First-principles data

* beta-Si₃N₄, C_Si–O_N, most stable configuration of each charge state: r2SCAN (remark: not checked against measurements) V_rel (q = 0) -5.5 Å3
* beta-Ga₂O₃ (space group C2/m), Ag_Ga, most stable configuration of each charge state: DD-r2SCAN (remark: not checked against measurements) relaxation volume of the defect with charge +1, electron chemical potential at the VBM 4.5 Å3, V_rel (q = +1, E_F = CBM) 11.7 Å3
* diamond cubic Si (space group Fd-3m), interstitial Y, in its lowest form at each charge: r2SCAN relaxation volume of the defect with charge +2, electron chemical potential at the VBM 26.2 Å3, V_rel (q = +2, E_F = CBM) 20.5 Å3, change in formation energy per unit tensile biaxial strain in the (001) plane for charge state +2 with the Fermi level at the valence band maximum -200 meV/%, lowest slope of formation energy vs. tensile strain among defect orientations, uniaxial stress along [110], charge +2, Fermi level at the valence band maximum -97 meV/%, max. dE_f/dε over orientations (uniaxial stress ∥ [110], tensile ε > 0, q = +2, E_F = E_VBM) -91 meV/%
* monoclinic InGaZnO₄ (space group P2/m), Sb_Ga, ordered cations, ground-state configuration in each charge state: HSE06 (remark: not checked against measurements) relaxation volume of the defect with charge +2, electron chemical potential at the VBM 12.6 Å3, V_rel (q = +2, E_F = CBM) 20.0 Å3, change in formation energy per unit tensile biaxial strain in the (001) plane for charge state +2 with the Fermi level at the valence band maximum 56 meV/%, formation energy strain slope, uniaxial tension ∥ [100], q = +2, E_F − E_VBM = 0 -6 meV/%
* orthorhombic NiSi (space group Pnma), Pt_Ni: r2SCAN relaxation volume V_rel calculated with a supercell of 192 lattice sites 7.0 Å3, minimum interatomic distance between the defect atom and Si 2.36 Å, Q_Bader(Pt), defect atom -1.71 e
* theta-Al2O3 (space group C2/m), N on O's site, in its lowest form at each charge: r2SCAN (remark: not checked against measurements) V_rel (q = 0) 2.6 Å3
* alpha-quartz SiO₂, Si-site vanadium, most stable configuration of each charge state: HSE06 (remark: not checked against measurements) relaxation volume of the defect with charge +1, electron chemical potential at the VBM 4.7 Å3, V_rel (q = +1, E_F = CBM) 21.5 Å3, change in formation energy per unit tensile biaxial strain in the (001) plane for charge state +1 with the Fermi level at the valence band maximum -11 meV/%, lowest slope of formation energy vs. tensile strain among defect orientations, uniaxial stress along [100], charge +1, Fermi level at the valence band maximum -9 meV/%, max. dE_f/dε over orientations (uniaxial stress ∥ [100], tensile ε > 0, q = +1, E_F = E_VBM) 3 meV/%
* ferroelectric orthorhombic HfO₂, Oᵢ, most stable configuration of each charge state: HSE06 (remark: not checked against measurements) V_rel (q = 0) 6.7 Å3, dE_f/dε for biaxial strain in the (001) plane, tension positive, q = 0 -46 meV/%, strain derivative of the defect formation energy under uniaxial tension along [100], charge state 0 -21 meV/%